ZrTiCoPd intermetallic in P4mm, #99, (110) facet, 4.2 Å thick layer
functional: GGA-PBEsol
DOS within ~0.2 eV of E_F: 1.104 states/eV per atom

ZrTiSn intermetallic in I4/mmm, #139, (100) facet, 7.9 Å thick layer
functional: HSE
DOS within ~0.2 eV of E_F: 0.563 states/eV per atom
spin polarization near the Fermi level: 2.61 %
maximum local spin moment: 1.649 μ_B